DFT results

Co2Al5 [P6_3/mmc, hexagonal]
functional: OFR2
DOS within ~0.4 eV of EF: 0.278 states/eV per atom